First-principles data

Task: estimate the r2SCAN meta-GGA result for Ba3Mg2Zn4 [C2/m].
Answer: nearest neighbours (Mg–Zn) 2.70 Å and nearest neighbours (Ba–Zn) 3.40 Å

Q: What does r2SCAN meta-GGA give for LaY₂Mg [P4/mmm]?
A: The nearest neighbours (Y–Mg) is 3.31 Å and the nearest neighbours (La–Y) is 3.66 Å.

Task: estimate the r2SCAN meta-GGA result for Ni₂Pd₆Cu [Fmmm].
Answer: nearest neighbours (Ni–Pd) 2.59 Å and nearest neighbours (Pd–Cu) 2.59 Å

Task: estimate the r2SCAN+rVV10 result for Ca2IrAl [R3m].
Answer: nearest neighbours (Ir–Al) 2.43 Å, nearest neighbours (Ca–Ir) 3.11 Å and nearest neighbours (Ca–Al) 3.12 Å

Task: estimate the r2SCAN+U result for Mg₆ZnCoO₈ [P4/mmm].
Answer: nearest neighbours (Mg–O) 2.09 Å, nearest neighbours (Co–O) 2.11 Å and nearest neighbours (Zn–O) 2.11 Å

Task: estimate the r2SCAN meta-GGA result for K₂SrP₂O₇ [P2₁/c].
Answer: nearest neighbours (P–O) 1.52 Å, nearest neighbours (Sr–O) 2.46 Å and nearest neighbours (K–O) 2.73 Å

Task: estimate the r2SCAN+rVV10 result for RbBiBr₄ [C2/c].
Answer: nearest neighbours (Bi–Br) 2.77 Å and nearest neighbours (Rb–Br) 3.37 Å

Task: estimate the r2SCAN meta-GGA result for ordered Hf₀.₂₅Ti₀.₇₅Pd₃ [P4/mmm].
Answer: nearest neighbours (Ti–Pd) 2.74 Å, nearest neighbours (Pd–Pd) 2.75 Å and nearest neighbours (Hf–Pd) 2.77 Å

Task: estimate the r2SCAN meta-GGA result for CaYPd₂ [Fm3̄m].
Answer: nearest neighbours (Ca–Pd) 3.02 Å and nearest neighbours (Y–Pd) 3.02 Å

Q: What does r2SCAN+rVV10 give for K₂CdI₂F₂ [I4/mmm]?
A: The nearest neighbours (Cd–F) is 2.32 Å, the nearest neighbours (Cd–I) is 2.85 Å and the nearest neighbours (K–F) is 2.91 Å.

Q: What does r2SCAN meta-GGA give for Sc₄CO₃ [Pm3̄m]?
A: The nearest neighbours (Sc–C) is 2.25 Å and the nearest neighbours (Sc–O) is 2.25 Å.

Q: What does r2SCAN+rVV10 give for Rb6Pd3Br4Cl8 [Amm2]?
A: The nearest neighbours (Pd–Cl) is 2.32 Å, the nearest neighbours (Pd–Br) is 2.44 Å and the nearest neighbours (Rb–Cl) is 3.31 Å.

Q: What does r2SCAN+U give for Ba2CuZnMn2F14 [C2/c]?
A: The nearest neighbours (Mn–F) is 1.83 Å, the nearest neighbours (Cu–F) is 1.90 Å, the nearest neighbours (Zn–F) is 2.03 Å and the nearest neighbours (Ba–F) is 2.64 Å.

Q: What does r2SCAN+rVV10 give for RbLiMnSe2 [I-4m2]?
A: The nearest neighbours (Li–Se) is 2.54 Å, the nearest neighbours (Mn–Se) is 2.54 Å and the nearest neighbours (Rb–Se) is 3.62 Å.

Task: estimate the r2SCAN meta-GGA result for CuZn₂WO₆ [P1].
Answer: nearest neighbours (W–O) 1.84 Å, nearest neighbours (Cu–O) 1.91 Å and nearest neighbours (Zn–O) 1.91 Å

Task: estimate the r2SCAN meta-GGA result for Fe₃Sn₂ [Pnma].
Answer: nearest neighbours (Fe–Fe) 2.50 Å and nearest neighbours (Fe–Sn) 2.62 Å